Computed values

Calculations on the reaction Ru(EtCp)2 → C14H17Ru* + H* (by C-H scission; Ru(EtCp)2 = bis(ethylcyclopentadienyl)ruthenium) at a full inhibitor layer of FC6H4NH2 (bound by FC6H4NH2 → C6H5NF* + ½ H2; 2.5 per nm²), less one molecule per cell, on bare Ru(0001) (1.57 nm² cell) with r2SCAN+rVV10 yield a reacting C-H distance at the transition state of 1.53 Å, a reacting H-Ru distance at the transition state of 1.69 Å and a reacting C-Ru distance at the transition state of 3.25 Å.
Calculations on the reaction ZrCp(NMe2)3 → C11H22N3Zr* + H* (by C-H scission; ZrCp(NMe2)3 = (cyclopentadienyl)tris(dimethylamido)zirconium) at a full inhibitor layer of aniline (bound by aniline → C6H6N* + ½ H2; 2.7 per nm²), less one molecule per cell, on clean W(110) surface (surface cell area 1.48 nm²) with r2SCAN+rVV10 yield a reacting C-H distance at the transition state of 1.57 Å, a reacting H-W distance at the transition state of 2.22 Å and a reacting C-W distance at the transition state of 2.37 Å.